When LaRuRhAs2 in I-4m2 is calculated with DFT (r2SCAN), the lattice parameter a is 4.077 angstrom and the c-axis length is 11.62 angstrom.
We ran MS1 on CsO₃Br (112̄0) in R3m (6.4 Å film) (remark: doubtful: it includes the strain energy of another functional's geometry) and found that its surface energy per unit area is 0.1 J/m2.
When AlBN₂ (1 0 0) in P4̄m2 (4.2 Å film) is calculated with DFT (LDA), the electron affinity (EA) is 4.7 eV.
When Hg substituting for Zn in Mg2LaZn3 in P6/mmm (1 in 18) is calculated with DFT (PBEsol), the substitution energy is -0.4 eV.
When Si substituting for Sn in Pt6PdSn in P4/mmm (1 in 4) is calculated with r²SCAN+SOC, the average DOS within approximately ±0.4 eV of the Fermi level is 0.906 states/eV per atom.
We ran hybrid DFT (HSE06) on Zn replacing Si (ZnSi) (next to 2 Si and 6 Zr) in zirconium silicide (ZrSi₂) in C2/c (1 in 20) and found that its average DOS within approximately ±0.4 eV of the Fermi level is 0.166 states/eV per atom.
When barium lanthanum aluminum germanide (BaLaAl₂Ge₂) in P3̄m1 is calculated with DFT (r2SCAN), the lattice parameter a is 4.292 angstrom, the c-axis length is 9.757 angstrom, the density is 5.073 g/cm3, the mean nearest-neighbour (NN) spacing is 2.802 angstrom and the min. internuclear distance is 2.479 angstrom.
When a neutral Se-site vacancy (VSe) (site 3 of 5) in ZrPt₃Se₅Te₃ in P3m1 (36-atom cell, from the pure elements) is calculated with rVV10, the formation energy is 1.7 eV.
When Al substituting for Ga (site 5 of 6) in InGa6P2As5 in Imm2 (1 in 12) is calculated with hybrid DFT (HSE06), the calculated widest gap in the density of states around E_F is 1.430 eV and the calculated E_LUMO − E_HOMO is 1.430 eV.
We ran DFT (r2SCAN) on Lu₃Se₂S₂ in P1̄ and found that its atomic volume is 24 Å3/atom.
When MnIrCoGe in F-43m is calculated with DFT (PBEsol), the formation energy is -0.2 eV atom⁻¹.
When a neutral H interstitial in BaPt3Cu2 in P6/mmm (36-atom cell) is calculated with DFT (r2SCAN), the maximum atomic displacement in the host lattice is 0.082 angstrom.
When Ta replacing Al (TaAl) in rhombohedral LaAlO₃ (1 in 8) is calculated with DFT (r2SCAN) (remark: doubtful: differences from other cells or methods may come from unequal k-meshes, smearings or other settings), the maximum local spin moment is 0.680 μ_B.
We ran AM05 on neutral antisite In on the Mg sublattice (InMg) in magnesium indium bromide (MgInBr₃) in Pnma (40-atom cell, from the pure elements) (remark: doubtful: it includes the strain energy of another functional's geometry) and found that its formation energy is 2.8 eV.
We ran hybrid DFT (HSE06) on the (100) surface of Bi2O2Se in C2/c (8.3 Å film) and found that its calculated electronic band gap is 2.5 eV.
When Ti₅C₃Si₂ in R3̄m is calculated with mBEEF, the average DOS within approximately ±0.4 eV of the Fermi level is 0.327 states/eV per atom.